Calculated properties

Q: What does r2SCAN+rVV10 give for TiO2-terminated SrTiO3(001) (cubic perovskite type) with a Cu3Au(111) overlayer?
A: The spacing is 2.13 Å.

Task: estimate the r2SCAN+rVV10 result for YF3(010) (β-YF3 type) with a V(110) overlayer.
Answer: spacing 2.14 Å

Q: What does r2SCAN+rVV10 give for YF3(001) (β-YF3 type) with an Al(001) overlayer?
A: The spacing is 2.07 Å.

Task: estimate the r2SCAN+rVV10 result for ZnO(11−20) (wurtzite type) with a W(110) overlayer.
Answer: spacing 1.74 Å

Task: estimate the r2SCAN+rVV10 result for BaO(001) (rock salt type) with a Pd(111) overlayer.
Answer: spacing 2.42 Å

Task: estimate the r2SCAN+rVV10 result for HfSiO4(101) (zircon type) with an Au(001) overlayer.
Answer: spacing 2.45 Å

Q: What does r2SCAN+rVV10 give for TiO2-terminated SrTiO3(001) (cubic perovskite type) with a CuPd(110) overlayer?
A: The spacing is 2.11 Å.

Q: What does r2SCAN+rVV10 give for MgGa2O4(001) (spinel type) with a Ni(001) overlayer?
A: The spacing is 2.07 Å.

Q: What does r2SCAN+rVV10 give for HfO2(001) (baddeleyite structure) with an In(101) overlayer?
A: The spacing is 2.22 Å.

Q: What does r2SCAN+rVV10 give for Nb2O5(111) (B-type pentoxide type) with a Pt(111) overlayer?
A: The spacing is 1.96 Å.

Task: estimate the r2SCAN+rVV10 result for PbF2(111) (fluorite type) with a Pd(001) overlayer.
Answer: spacing 2.05 Å

Task: estimate the r2SCAN+rVV10 result for SnO2(110) (rutile type) with an Os(0001) overlayer.
Answer: spacing 1.77 Å

Task: estimate the r2SCAN+rVV10 result for ZnO(10−10) (wurtzite type) with a Co(0001) overlayer.
Answer: spacing 1.99 Å

Q: What does r2SCAN+rVV10 give for Ag(001) on MgTiO3(10−14) (ilmenite structure)?
A: The spacing is 1.78 Å.

Task: estimate the r2SCAN+rVV10 result for LaGaO3(100) (orthorhombic perovskite type) with a Pd(001) overlayer.
Answer: spacing 1.69 Å

Q: What does r2SCAN+rVV10 give for CaSnO3(001) (orthorhombic perovskite type) with an Au(111) overlayer?
A: The spacing is 2.04 Å.

Task: estimate the r2SCAN+rVV10 result for AlPO4(10−12) (berlinite type) with an Ir(111) overlayer.
Answer: spacing 1.98 Å

Task: estimate the r2SCAN+rVV10 result for Ag(001) on Si3N4(10−10) (β-silicon nitride structure).
Answer: spacing 1.97 Å

Task: estimate the r2SCAN+rVV10 result for Al3Sc(111) on LaOCl(001) (matlockite structure).
Answer: spacing 2.88 Å

Q: What does r2SCAN+rVV10 give for WO3(010) (monoclinic tungsten trioxide type) with an Ag(111) overlayer?
A: The spacing is 1.76 Å.

Task: estimate the r2SCAN+rVV10 result for Pb(111) on SnO2(110) (rutile structure).
Answer: spacing 1.86 Å

Task: estimate the r2SCAN+rVV10 result for CdF2(111) (fluorite type) with an Au(001) overlayer.
Answer: spacing 2.40 Å

Task: estimate the r2SCAN+rVV10 result for Mo2N(001) (anti-anatase type) with an Ir(111) overlayer.
Answer: spacing 2.18 Å

Task: estimate the r2SCAN+rVV10 result for BN(0001) (layered boron nitride structure) with a La(111) overlayer.
Answer: spacing 3.77 Å

Task: estimate the r2SCAN+rVV10 result for HfO2(111) (baddeleyite structure) with a Cr(110) overlayer.
Answer: spacing 1.54 Å

Task: estimate the r2SCAN+rVV10 result for SiC(110) (zinc blende structure) with a Sb(0001) overlayer.
Answer: spacing 1.80 Å

Q: What does r2SCAN+rVV10 give for Ca-terminated CaSnO3(010) (orthorhombic perovskite type) with a Bi(0001) overlayer?
A: The spacing is 2.66 Å.

Q: What does r2SCAN+rVV10 give for La2SiO5(100) (X1 oxyorthosilicate type) with a NiAl(110) overlayer?
A: The spacing is 2.45 Å.

Q: What does r2SCAN+rVV10 give for GaN(11−20) (wurtzite type) with a CuAu(101) overlayer?
A: The spacing is 2.11 Å.

Task: estimate the r2SCAN+rVV10 result for Al2O3(11−20) (corundum structure) with a Ta(110) overlayer.
Answer: spacing 1.54 Å

Q: What does r2SCAN+rVV10 give for Mg(0001) on Hf-ended SrHfO3(010) (orthorhombic perovskite structure)?
A: The spacing is 1.95 Å.

Q: What does r2SCAN+rVV10 give for MgSiN2(010) (β-NaFeO2 type) with a TiN(001) overlayer?
A: The spacing is 2.20 Å.